Simulation summary

PBEsol on HSE06 geometries run on N-incorporated SiO₂ on Si(001), regular Si-Si bond with added H (charge -1; 1.2 Å into the Si from the interface; nearest its centre are H at 0.5 Å, Si at 2.0 Å and O at 2.5 Å) in a stack (remark: atoms' shifts narrowly missed their lab check; one small model of the interface; atoms move off their sites) finished: defect-induced initial-state N 1s core-level shift for one atom 3.1 Å from the defect center = -0.44 eV, defect-induced initial-state Si 2p core-level shift for one atom 3.2 Å from the defect center = -0.38 eV, defect-induced initial-state Si 2p binding-energy shift averaged over 2 atoms 3.3 Å from the defect center (lower-valued of 2 site types at that distance) = -0.35 eV, defect-induced ΔEB(Si 2p) (initial state, averaged over 2 atoms 3.3 Å from the defect center, higher of 2 distinct values there) = -0.23 eV, defect-induced initial-state Si 2p core-level shift for one atom 3.4 Å from the defect center = -0.24 eV, defect-induced initial-state Si 2p core-level shift for one atom 4.5 Å from the defect center = -0.38 eV
LAK ΔSCF on r2SCAN geometries run on amorphous InGaZnO4 of low density (4.75 g/cm³), O atom (neighbours Ga at 1.87 Å (which has 4 O), Ga at 2.03 Å (4 O), In at 2.21 Å (5 O), In at 2.28 Å (5 O); 2.63 Å from the defect) at interstitial H (charge -1; as H on metal; nearest metals Ga at 1.6 Å, In at 2.6 Å, Zn at 2.7 Å, In at 3.4 Å and Ga at 3.6 Å) (remark: not checked against measurements; a learned potential made the glass; usually not the lowest form at this charge; without the cell's charged background, about 0.2 eV higher per unit of positive charge) finished: ΔBE(O 1s) relative to the O mean in the defect-free film = 0.35 eV
HSE06//r2SCAN+rVV10 run on initially clean (100) surface of MgO after 5.7 O per nm² have each been replaced by 2 F, removal of one surface atom as MgF2(g), in-plane supercell area: 1.41 nm2 (remark: not checked against measurements; a rebuilt layer, which a real surface needn't reach; an upper bound) finished: minimum removal energy over the sites sampled, any ligands coming from the surface = 5.19 eV
r2SCAN+rVV10 run on GaMe3 adsorbed on fluorinated monoclinic HfO2(-111), with 18.3 F per nm², coverage 0.76 per nm², intact (remark: the surface is metastable, as it has a lower form) finished: shortest bond from adsorbate Ga to surface F = 2.41 Å, largest Δd(Ga-C) on adsorption = 0.013 Å
r2SCAN ΔSCF on r2SCAN+rVV10 geometries run on clean Mo(110) surface, N atom (in C6H18N3Ti; bonded to 2 C and Ti) of the adsorbed product of the step Ti(NMe2)4 → Ti(NMe2)3* + NMe2*, surface coverage 0.89 nm⁻² (remark: not checked against measurements; the product may have lower forms) finished: initial-state part of the N 1s shift (relative to N bonded to 2 C and Ti in gaseous Ti(NMe2)4, after adding the adsorbate-free surface's work function) = 1.64 eV
r2SCAN+rVV10//rev-vdW-DF2 run on SiCl-covered Si-terminated tetragonal WSi₂(112), periodic surface cell of 1.24 square nanometres (remark: not checked against measurements) finished: adsorbate formation energy, averaged over all adsorbates at 0.8/nm², with respect to SiH₄(g), HCl(g) and H₂(g) = -1.16 eV, adsorbate formation energy, averaged over all adsorbates at 3.2/nm², with respect to SiH₄(g), HCl(g) and H₂(g) = -1.35 eV, adsorbate formation energy, averaged over all adsorbates at 8.0/nm², with respect to SiH₄(g), HCl(g) and H₂(g) = -1.23 eV
transition-state theory on optB88-vdW//r2SCAN+rVV10 run on amorphous SiO₂ with 4.1 OH/nm², reaction O-H* + Hf(NMe2)4 → O-Hf(NMe2)3* + HNMe2 (Hf(NMe2)4 = tetrakis(dimethylamido)hafnium) at a full inhibitor layer of butyl(dimethylamino)dimethylsilane (bound by SiMe2(nBu)(NMe2) + H* → SiC6H15* + C2H7N; 2.1 per nm²), less one molecule per cell,, cell footprint 1.45 nm², gas pressure set to 10 Pa (remark: not checked against measurements; from a constrained structure, not a true saddle; one patch of a glass that a learned potential made; the slab has a lower form; with estimated vibrations) finished: log10(net TOF / s⁻¹) at 150 °C, without competing reactions = 4.1, log10(net TOF / s⁻¹) at 250 °C, without competing reactions = 4.1, log10(net TOF / s⁻¹) at 350 °C, without competing reactions = 4.0
HSE06 hybrid DFT run on diamond cubic Si [No. 227], Mgᵢ (remark: a lower state may be missing; a less sure level; may be too deep; this method missed its lab check) finished: (+/2+) level relative to the valence band maximum = 0.78 eV, (+/2+) level's depth below the conduction band minimum = 0.36 eV; vs experiment: Si (Fd-3m): defect level below the conduction band = 108 meV (single crystal, for Mg, interstitial double donor, neutral Mg0 (0/+), optical absorption), defect level below the conduction band = 107.5 meV, or 0.1075 eV (for Mg, double donor, interstitial, neutral Mg0)